Computed values

Within HSE06 on r²SCAN geometries, an O atom (bonded to 2 In and 1 Zn; to 2 In, 1 Ga and 1 Zn without the defect; 3.57 Å from the defect) at interstitial H (charge +1; as a hydroxyl; nearest metals Ga at 2.4 Å, Zn at 2.4 Å, In at 3.1 Å, Ga at 3.3 Å and Ga at 3.3 Å) in underdense amorphous InGaZnO4 of density 5.24 g/cm³ (remark: such values missed their lab check; a learned potential made the glass) is found to have a ¹⁷O C_Q of 5.30 MHz.